Computed values

r2SCAN+U predicts that Ca3NpO6 (R-3) has a number of 6d electrons per neptunium atom in filled states of 1.7, an occupied Np 6d band center relative to the valence band maximum of -2.91 eV, a number of 5f electrons per neptunium atom in filled states of 3.5, an occupied Np 5f band center relative to the valence band maximum of -1.17 eV, a number of 2p electrons per oxygen atom in filled states of 4.9 and an occupied O 2p band center relative to the valence band maximum of -1.72 eV. r2SCAN meta-GGA predicts that Mg2Pd4AuTe (R-3m) has an Im ε_inter at ħω = 3 eV of 11 and an Im ε_inter at ħω = 5 eV of 5.5. r2SCAN+rVV10 predicts that Li2USnTe4 (P2/m) has a shortest Li–Te distance of 3.02 Å, a shortest U–Te distance of 3.02 Å and a shortest Sn–Te distance of 3.13 Å. r2SCAN meta-GGA predicts that Ti₂Ta₃W₂ (C2/m, monoclinic) has an unscreened plasma frequency of 4.81 eV, a √⟨v_F²⟩ of 3.62 ×10⁵ m/s, a ρλ of 8.26 ×10⁻¹⁶ Ω m², a minimum plasma energy ħω_p of 3.64 eV, a largest principal plasma frequency of 5.86 eV and a ρλ product along the best axis of 5.56 ×10⁻¹⁶ Ω m². r2SCAN+rVV10 predicts that Ba₆As₂ON (P2₁/c, monoclinic) has a D(EF) of 0.42 per eV per atom. r2SCAN meta-GGA gives LaRh2IrGa4 (R-3m) a CIE 1976 lightness of 74, a CIELAB red-green coordinate a* of -3, a b* value of 2 and a C*ab of 3. r2SCAN meta-GGA gives CaAu₆In (Amm2, orthorhombic) a calculated band gap including spin-orbit coupling of 0.00 eV. r2SCAN meta-GGA gives Ag₁₂ZnAl₆ (R3̄, rhombohedral) a 400–700 nm absorption cross section per volume of a sphere in water in the small-particle limit of 15 μm²/μm³ and a 700–1350 nm absorption cross section per volume of a sphere in water in the small-particle limit of 2.9 μm²/μm³. r2SCAN meta-GGA gives Rb₃Mg₂H₇ (I4/mmm, tetragonal) an E_f of -0.33 eV atom⁻¹. r2SCAN meta-GGA gives Fe₂Ni₅Pd₂ (C2/m, monoclinic) a single-crystal elastic constant C11 of 269 GPa, a single-crystal elastic constant C12 of 172 GPa, a single-crystal elastic constant C13 of 157 GPa, a single-crystal elastic constant C22 of 261 GPa, a single-crystal elastic constant C23 of 170 GPa and a single-crystal elastic constant C33 of 265 GPa. r2SCAN+U predicts that Ti2O2F3 (Cc) has a mean Ti Bader volume of 7.4 Å³, a mean O Bader volume of 12.9 Å³ and a mean F Bader volume of 13.3 Å³. r2SCAN with spin–orbit coupling predicts that BiIrBr₆ (C2, monoclinic) has a valence-band spin-splitting energy of 370 meV and a conduction band spin-splitting energy of 140 meV.